First-principles data

[HSE12s] Ag3Pt4 in R3, #146: computed band gap = 0.00 eV
[HSE03+SOC] MgZr3Ir2NiIn2 in Amm2: computed band gap = 0.00 eV
[HSE] GaMn6Ge in P4/mmm, #123, under biaxial strain of +1% in the (100) plane: computed band gap = 0.00 eV
[RS-DDH] CO2 in R-3c, #167, at 0.5 gigapascals: computed band gap = 11.59 eV
[r²SCAN] PtCo2PdGe2 in Amm2, #38, at 1.5 gigapascals: computed band gap = 0.00 eV
[HSE] ordered Ag2ZnSn0.5Si0.5O4 in P1, #1: computed band gap = 1.70 eV
[HSE] In4Pd6SnPb in C2/m, +0.5% biaxial strain in the (100) plane: computed band gap = 0.00 eV
[HSE06+D3(BJ)] C12H8O4S4 in C222_1, #20, under biaxial strain of +2.4% in the (001) plane: computed band gap = 2.52 eV
[r2SCAN+SOC] Mo5Ta2 in I4/mmm, #139: computed band gap = 0.00 eV
[M06-SX] Al2Cu2PtIrHf2 in P-4m2, #115: computed band gap = 0.00 eV
[DD-r2SCANH] Zn3Se2S in Pm, #6: computed band gap = 2.99 eV
[WC] Pb3In2Mg3 in Immm, #71: computed band gap = 0.00 eV
[r²SCAN] Ga in Fm-3m, #225: computed band gap = 0.00 eV [experiment: Ga (Cmce): band gap 0 eV (a metal, no gap)]
[PBEsol+D3] Te2Se in R3m, #160: computed band gap = 0.40 eV
[HSE06@PBE] GeClI in Pnma, #62: computed band gap = 3.21 eV
[DFT-LDA] Al3Cu3Ir in R3m, #160: computed band gap = 0.00 eV
[HLE16] BaNa4As2 in R-3m, #166, under biaxial strain of +3% in the (10-10) plane: computed band gap = 1.19 eV
[HSE12] BaFePtP2 in F222, -4.5% uniaxial strain along [110]: computed band gap = 0.00 eV
[GGA-PBEsol] Zn3Be2S5 in R3m, #160, fixed Be2Zn3Se5 cell: computed band gap = 2.03 eV
[TM] In4AgLiSr2Si2 in Amm2, #38: computed band gap = 0.00 eV
[HSE] hexagonal WC, ε_[11-20] = -1.5%, uniaxial: computed band gap = 0.00 eV [experiment: unstrained WC (P-6m2): band gap 0 eV (a metal, no gap)]
[HSE06+D3(BJ)] PtTi3S8 in R-3m, #166, at 4.5 gigapascals: computed band gap = 0.50 eV
[DFT-LDA] KHCl2 in I4/mcm, #140: computed band gap = 5.30 eV
[DFT-LDA] C3H9ISn in P21/m, at 3 GPa (remark: doubtful: this method may have relaxed the cell to another structure than the given one): computed band gap = 2.88 eV
[GGA-PBEsol] C4H12I4N2 in P-1, #2: computed band gap = 1.81 eV
[SOGGA] Cu4AgRh3 in Cm, #8: computed band gap = 0.00 eV
[GGA-PBEsol] W3Sr2O8 in C2/m, #12 (remark: doubtful: a missing or small moment may come from starting with too little spin, or none): computed band gap = 0.00 eV
[r²SCAN] Al4Co5Ge in P4/mmm, #123, FM state: computed band gap = 0.00 eV
[HSE] GaAu2AsSe4 in I-4, #82, fixed Ag2GaAsSe4 cell: computed band gap = 0.98 eV
[evGW@r2SCAN] YSbCu2Te4 in P2/m, #10: computed band gap = 1.58 eV
[HSE06+D3(BJ)] C6H16O4P2 in P-1, #2: computed band gap = 4.76 eV
[GW (G₀W₀@HSE06)] chalcopyrite ZnSiAs2, under biaxial strain of -1.2% in the (110) plane: computed band gap = 1.76 eV [experiment: unstrained ZnSiAs2 (chalcopyrite, I-42d): band gap 1.7 eV (300 K, direct)]